Simulation summary

## CaAs2 (calcium arsenide) in Pnma
PBEsol results
mean atomic volume: 22.1 A^3/atom

## Hf-Pt compound Hf5Pt3 in P63/mcm
r2SCAN results
cell parameter a: 8.169 Å
unit cell dimension c: 5.337 Å

## CuV2O6 (copper vanadium oxide) in P-1
PET-OMat-S (machine-learned potential) results
mean atomic volume: 13.7 A^3/atom

## Ca-Mg-Bi compound CaMgBi2 in P4/nmm
HSE06 results
computed energy band gap: 0.00 eV

## B2 TiRu in Pm-3m, Y substituting for Ru, 1 in 16
r2SCAN+SOC results
energy of substitution: 4.56 eV

## rhombohedral V2O3
HSE06 results
remark: doubtful: it includes the strain energy of another functional's geometry
E_f: -2.81 eV per atom
lab value: formation enthalpy -296 kcal/mol, or -2.57 eV/atom (298 K)

## chalcopyrite AgAlS2 in I-42d, Ir at the Al position (Ir(Al)), sublattice concentration 1/8
r2SCAN+D3(BJ)-ATM results
energy of substitution: 4.84 eV

## Fe-Co-Pd compound Fe3Co2Pd in P4/mmm, (101) surface, t_film = 10.4 Å
rMS-RPBEl results
computed energy band gap: 0.00 eV

## ordered Sn0.25Ge0.75Se0.875Te0.125 in Pm, neutral Te self-interstitial (Te(i)), 32-atom simulation cell
rVV10 results
computed maximum gap around the Fermi energy: 0.421 eV
computed E_LUMO − E_HOMO: 0.421 eV

## InGa2Al2P3Sb2 in C2
N12-SX results
remark: doubtful: it includes the strain energy of another functional's geometry
mixing enthalpy with respect to Imm2 In3Al2P3Sb2 and Imm2 Ga3Al2P3Sb2: 3.332 meV/atom

## Ca3Hf2TaN6 (calcium hafnium tantalum nitride) in C2/m
r2SCAN results
electronic density of states near the Fermi level (within about 0.4 eV): 0.155 states/eV per atom

## CuAl2O4 in Fd-3m, B substituting for Al, 1 in 16
PBEsol results
electronic density of states near the Fermi level (within about 0.4 eV): 0.441 states/eV per atom
spin polarisation near the Fermi level: -70.92 %
total spin moment per cell: 8 Bohr magnetons
max. atomic spin moment m_s: 0.673 Bohr magnetons

## Ti3C in Immm, (100) surface, 9.1 Å film
HSE06 results
electronic density of states near the Fermi level (within about 0.2 eV): 0.357 states/eV per atom

## Y5Rh2Pt in Fmmm, neutral Pt vacancy, 32-atom cell, from the pure elements
r2SCAN results
defect formation enthalpy ΔH_f: 3.71 eV

## Ruddlesden-Popper Ba2ZrO4 in I4/mmm, Sc substituting for Ba, 1 in 10
HSE06 results
computed maximum gap around the Fermi energy: 4.589 eV
computed E_LUMO − E_HOMO: 0.000 eV

## Pd3Al in P4/mbm, Au substituting for Pd (site 1 of 3), 1 in 24
PBEsol results
electronic density of states near the Fermi level (within about 0.4 eV): 0.572 states/eV per atom

## Fe6Pt3PdNi2 in P4/mmm, Co substituting for Fe (site 1 of 3), 16.7% Co
r2SCAN results
electronic density of states near the Fermi level (within about 0.4 eV): 0.719 states/eV per atom
spin polarisation near the Fermi level: -60.59 %
total spin moment per cell: 19.92 Bohr magnetons
max. atomic spin moment m_s: 3.128 Bohr magnetons

## Sc10Bi5Sb3Te2 in Amm2
PET-OMat-S (machine-learned potential) results
polycrystalline shear wave velocity: 2.114 km s⁻¹
Θ_D (elastic): 235.3 K

## ordered Hf0.5Zr0.5S1.5Se0.5 in C2/m, 2D form, thickness 1 layer
r2SCAN+D3(BJ) results
nearest-neighbor distance averaged over all atoms: 2.568 Å
z_max − z_min of the atomic positions: 3.045 Å
cell parameter a: 3.686 Å
b: 6.383 Å

## Ba3GeO in Pnma, (100) surface, 3.8 Å film
r2SCAN results
nearest-neighbor distance averaged over all atoms: 2.722 Å
film thickness (nucleus to nucleus): 2.316 Å
shortest interatomic distance d_min: 2.518 Å

## SrCuGe in P-6m2, neutral Cu vacancy, 24-atom cell
v2-sregTM results
electronic density of states near the Fermi level (within about 0.4 eV): 0.575 states/eV per atom

## Si5CGe4 in I-4, neutral vacancy on the C sublattice (V(C)), 40-atom simulation cell
LDA results
computed E_LUMO − E_HOMO: 0.000 eV

## thoreaulite (Ta2SnO6), Pb at the Sn position (Pb(Sn)), sublattice concentration 1/4
HSE06 results
cell parameter a: 17.30 Å
b: 4.870 Å
unit cell dimension c: 5.573 Å
average nearest-neighbor distance at the 4-coordinate dopant site: 2.417 Å
volume change per atom: 0.377 %

## Hf2Ta2V3C7 in R3m, Ti substituting for V (site 3 of 3), 16.7% Ti
LDA results
electronic density of states near the Fermi level (within about 0.4 eV): 0.359 states/eV per atom

## GaSe in P-6m2, Mg substituting for Ga (site 1 of 2), 1 in 16
r2SCAN+D3(BJ) results
energy of substitution: 0.19 eV

## SrSeO3 in P21/m, (001) surface, t_film = 12.5 Å
HSE06 results
conduction band minimum below the vacuum level: 1.28 eV

## MnHfF6 in Fm-3m, Ta substituting for Hf, 1 in 4
r2SCAN results
remark: doubtful: the run may have ended in a false, metastable or unconverged electronic or spin state
energy of substitution: 4.53 eV

## AlGaSiO5 in Cmc21
PBEsol results
mean atomic volume: 9.7 A^3/atom

## RaMg2S3 (radium magnesium sulfide) in Immm
r2SCAN results
E_f: -1.89 eV per atom

## SrLaAgTe3 (strontium lanthanum silver telluride) in P21/m
r2SCAN results
Θ_D (elastic): 180.6 K

## MgCd3S3Se in Pm, I substituting for S (site 3 of 3), 1 in 12
PBEsol results
computed maximum gap around the Fermi energy: 1.137 eV
computed E_LUMO − E_HOMO: 0.000 eV

## Sc2Ti2Sn2N (scandium titanium tin nitride) in I4/mmm, (001) surface, t_film = 7.4 Å
TASK results
workfunction: 3.03 eV